Simulation summary

| Crystal | Space group | Case | Theory | Remark | Result |
|---|---|---|---|---|---|
| (010)-oriented Bi3PS3 surface | P2_1/m, #11 | slab thickness = 4.1 Å | PBEsol | - | conduction band minimum below the vacuum level 4.21 eV |
| In3Ga3Al2N8 | C222, #21 | B_Al center, B doping level: 12.5% | DSH | - | calculated max. energy gap near EF 2.620 eV; calculated gap between the highest occupied and lowest unoccupied levels 2.620 eV |
| Sr4Ca3Au2 | C2/m, #12 | V_Sr⁰ center (15-fold site), supercell size: 27 atoms | HSE06 | - | density of states N(E) averaged over approximately EF ± 0.4 eV 0.735 states/eV per atom |
| CaLaIr | Pnma | Sr substituting for Ca, 1 in 8 | vdW-DF-C09 | doubtful: it includes the strain energy of another functional's geometry | substitution energy 0.10 eV |
| Li3Ba2NbN4 | C2/c | (001) surface, 19.1 Å film | PET-MAD-S 1.6 (machine-learned potential) | - | surface energy γ 0.97 J/m^2 |
| LaScTl2Se4 | P2/m, #10 | La_Tl⁰ center (site 1 of 2), supercell size: 32 atoms | r2SCAN+rVV10 | doubtful | cell spin magnetic moment 0.486 μB; highest spin magnetic moment among all atomic sites 0.113 μB |
| InAl3As2Sb2 | R3m, #160 | - | r2SCAN+D3(BJ)-ATM | - | formation energy from the elements -0.34 eV atom⁻¹ |
| Be17Zr2 | R-3m | neutral Be vacancy (10-fold site), 38-atom cell, Be-rich | SevenNet-0 (machine-learned potential) | - | energy of formation 1.29 eV |